* TaMnBa2O6 in C2/c, No. 15: r²SCAN+U hole mass along the b-axis 1.1 m0, hole eff. mass (5° from [101]) 1.1 m0, hole eff. mass (5° from [10−1]) 1.5 m0
* BiTl3S3 in P21/m, No. 11: r²SCAN+SOC valence-band spin splitting Δv 0.00 meV, spin-splitting coefficient αVB 0.00 eV Å, SOC-induced conduction-band spin splitting 0.00 meV, SOC-induced spin-splitting parameter α (conduction band) 0.00 eV Å